Simulation summary

Formula & Space group & Case & Theory & Remark & Result \\
\hline
β-Si3N4(10-10) with surface densities of 4.5 nm⁻² for NH2 and 4.5 nm⁻² for NH & - & band of the symmetric N-H stretch of hydrogen-bonded NH2 bonded to Si (2 modes per cell) at the reacting site before the step N-H* + SiMe3(NMe2) → N-SiMe3* + HNMe2, cell area 1.3 nm² & HSE06-D3(BJ) & not checked against measurements & infrared intensity (per cell, field normal to the surface) 7.4 km/mol \\
amorphous Al2O3 (bare surface) & - & etch step NF3(g) → 2 F (each on 1 Al) + NF (on 2 Al and 2 O), with the surface's Al-O formed, and Al-O parted (NF3 breaking its N-F bond), 1.11 nm² surface cell & RPBE//r²SCAN+rVV10 & not checked against measurements; one patch of a glass that a learned potential made & adsorption energy before reaction (negative if bound) 0.02 eV; reaction energy (from the separated reactants to the product) -3.25 eV \\
wurtzite ZnO & P63mc, no. 186 & Os-for-Zn substitution (Os_Zn), net spin moment: 2 μB for charge +2, 3 μB for charge +1, metastable defect configuration for charge +2 & DD-r²SCAN & a lower electronic state was found; the spin is unsure; from an extrapolated curve; such barriers missed their lab check, and real ones can be far lower & classical capture barrier from the configuration-coordinate curves (electron capture at charge +2) 0.03 eV; Marcus capture barrier (electron capture at charge +2) 0.02 eV; classical capture barrier from the configuration-coordinate curves (hole capture at charge +1) 0.50 eV; Marcus capture barrier (hole capture at charge +1) 0.24 eV \\
rhombohedral YOF & R-3m & Se on O's site & DFT (r2SCAN) & - & unpaired electrons (charge -3) 1; unpaired electrons (charge -4) 0.0; local moment on the Se atom (charge -1, in its PAW sphere) 0.00 μB; local moment on the Se atom (charge -3, in its PAW sphere) 0.00 μB \\